Simulation summary

ordered HfSnS1.5Se2.5 (Pm), Te atom occupying a Se lattice site (site 2 of 5), 1 in every 10 substituted by r2SCAN+D3(BJ) (remark: doubtful) → substitutional energy 0.68 eV
ordered Ge0.6Si0.4 (Cm), Sn atom occupying a Ge lattice site (site 6 of 6), 1 in every 18 substituted by PBEsol → substitutional energy 0.36 eV
ordered MgTe0.5Se0.5 (P-4m2), I atom occupying a Te lattice site, 1 in every 8 substituted by LDA (remark: doubtful: it includes the strain energy of another functional's geometry) → substitutional energy 0.58 eV
HfNbAlC (P-3m1), P atom occupying a C lattice site (next to 6 Nb), 1 in every 8 substituted by PET-OMAD-S (machine-learned potential) → substitutional energy 0.66 eV
GeSi3 (P3), As substituting for Ge (site 3 of 3), 1 in 9 by PBE → substitutional energy 0.41 eV
2H-SiC (P63mc), Cl substituting for C, 1 in 18 by PBEsol → substitutional energy 6.04 eV
ordered K0.5Na0.5TaO3 (P4/mmm), Cl atom occupying an O lattice site (4-fold site), 1 in every 24 substituted by BLYP (remark: doubtful: it includes the strain energy of another functional's geometry) → substitutional energy 3.91 eV
Sb2S3 (C2/m), Pb atom occupying a Sb lattice site (3-fold site), 1 in every 12 substituted by r2SCAN+D3(BJ) → substitutional energy 0.03 eV
CuAu-type CuGaSe2, Si atom occupying a Ga lattice site, 1 in every 8 substituted by PBE (remark: doubtful: it includes the strain energy of another functional's geometry) → substitutional energy 1.57 eV
NaFeAs (P4/nmm), Cd atom occupying a Na lattice site, 1 in every 8 substituted by TPSS (remark: doubtful: it includes the strain energy of another functional's geometry) → substitutional energy 0.85 eV
CuBiSCl2 (Cmcm), I atom occupying a S lattice site, 1 in every 6 substituted by PBE+D3 (remark: doubtful: it includes the strain energy of another functional's geometry) → substitutional energy 1.15 eV
BaSrRu2O6 (Amm2), Cl substituting for O (site 2 of 4), 1 in 18 by LDA (remark: doubtful: it includes the strain energy of another functional's geometry) → substitutional energy 2.79 eV
WSeS (P3m1), Mo substituting for W (next to 6 S), 1 in 12 by rev-vdW-DF2 (remark: doubtful: it includes the strain energy of another functional's geometry) → substitutional energy -0.14 eV
ordered CdIn0.5Ga1.5O4 (R-3m), N atom occupying an O lattice site (next to 1 Cd and 3 Ga), 1 in every 16 substituted by SevenNet-0 (machine-learned potential) → substitutional energy 4.40 eV
SiGe5C6 (P31m), B atom occupying a C lattice site (site 2 of 3), 1 in every 18 substituted by PET-OMAD-S (machine-learned potential) → substitutional energy 0.74 eV
MgSc2S4 (I41/amd), Pb substituting for Sc, 1 in 8 by PBEsol → substitutional energy 4.77 eV
ordered ZnSe0.5Te0.5 (P2), Br atom occupying a Se lattice site (site 1 of 2), 1 in every 6 substituted by PET-OMat-S+D3(BJ) (machine-learned potential) → substitutional energy 0.20 eV
rutile MgF2, Ag atom occupying a Mg lattice site, biaxial ε_∥ = -2.4% on (001), doping level 1/8 by PBEsol → substitutional energy 8.13 eV
Zn2SnSiO6 (R3), Cu substituting for Zn (6-fold site), 1 in 8 by SevenNet-0 (machine-learned potential) → substitutional energy 2.29 eV
ordered In0.5Ga0.5As0.5Sb0.5 (R3m), P atom occupying an As lattice site, at a (0001) biaxial strain of +1.5% (ordered structure's axes), site fraction 1/7 by LDA → substitutional energy 0.18 eV
YScInN3 (Imm2), Ba atom occupying an Y lattice site, 1 in every 5 substituted by PBEsol → substitutional energy 5.76 eV
Cr3Ge2 (P-6m2), Si substituting for Ge (3-fold site), 1 in 12 by PBEsol → substitutional energy -0.46 eV
β-GaSe, Si atom occupying a Ga lattice site, 1 in every 16 substituted by LDA (remark: doubtful: it includes the strain energy of another functional's geometry) → substitutional energy 1.50 eV
Ti8Si7Ge (C2/m), Sn substituting for Si (site 2 of 5), 1 in 14 by PET-OMAD-S (machine-learned potential) → substitutional energy 1.05 eV
TaSiAs (P4/nmm), Nb substituting for Ta, 1 in 8 by PBEsol → substitutional energy -0.30 eV
NbMoSe3Te (P3m1), Cl atom occupying a Se lattice site (site 1 of 3), 1 in every 12 substituted by r2SCAN+D3(BJ) (remark: doubtful: the cells may differ in a second way, such as a distortion that only some of them made, so their differences needn't come from the stated change) → substitutional energy 0.39 eV
InGaPAs (P3m1), Ge substituting for Ga (next to 4 As), 1 in 9 by PBEsol (remark: doubtful) → substitutional energy 1.14 eV
ordered NbAs0.5P0.5 (Imm2), Si atom occupying an As lattice site, 1 in every 9 substituted by r2SCAN → substitutional energy 1.01 eV
MgO (Fm-3m), Bi substituting for Mg, 1 in 16 by LDA (remark: doubtful: it includes the strain energy of another functional's geometry) → substitutional energy 9.22 eV
Pt5InP (P4/mmm), Zn atom occupying an In lattice site, 1 in every 4 substituted by PBEsol (remark: doubtful: it includes the strain energy of another functional's geometry) → substitutional energy 0.07 eV
Ti4Mo4C5 (Cm), Hf atom occupying a Ti lattice site (site 2 of 3), 1 in every 8 substituted by PBE → substitutional energy 0.14 eV
ZnSiN2 (R3m), Al substituting for Si, under -1.6% of biaxial strain in the (0001) plane (on the ordered crystal's own axes), 1 in 7 by PBE → substitutional energy -0.81 eV